{"compound": "amorphous Ga30As11Se59", "method": "r2SCAN with HSE06's shift", "remark": "a learned potential made the glass", "refractive index at a wavelength of 1550 nm": 2.621}
{"compound": "amorphous La51Al49 oxynitride with 47% N", "method": "r2SCAN with HSE06's shift", "remark": "a learned potential made the glass", "computed E_g (Tauc) [eV]": 3.48, "refractive index at a wavelength of 633 nm": 2.201}
{"compound": "non-crystalline Al-Si-B-O-N (cation ratio Al:Si:B = 60:26:14, N/(N+O) = 0.33)", "method": "r2SCAN+rVV10", "remark": "a learned potential made the glass", "ρ [g/cc]": 2.925, "E [GPa]": 159, "average cation coordination": 4.14, "mean bond length [angstrom]": 1.760, "formation energy [eV atom⁻¹]": -2.37}
{"compound": "non-crystalline Ge–Si–As–Te (11 at.% Ge, 11 at.% Si, 30 at.% As and 48 at.% Te)", "method": "r²SCAN", "remark": "a learned potential made the glass", "static dielectric constant": 17.0}
{"compound": "amorphous As25Ge7Se68", "method": "r2SCAN with HSE06's shift", "remark": "a learned potential made the glass", "refractive index at a wavelength of 1550 nm": 2.691}
{"compound": "non-crystalline SnInZrAlOx (Sn:In:Zr:Al = 55:19:18:8)", "method": "r²SCAN", "remark": "a learned potential made the glass", "static dielectric constant": 15.1}
{"compound": "non-crystalline titanium zirconium hafnium oxide (Ti0.43Zr0.29Hf0.28O2)", "method": "r²SCAN", "remark": "a learned potential made the glass", "static dielectric constant": 23.2}
{"compound": "non-crystalline indium germanium oxide (Ge/(In+Ge) = 0.09)", "method": "r2SCAN+rVV10", "remark": "a learned potential made the glass", "ρ [g/cc]": 6.756, "E [GPa]": 103, "average cation coordination": 5.59, "mean bond length [angstrom]": 2.141, "formation energy [eV atom⁻¹]": -1.79}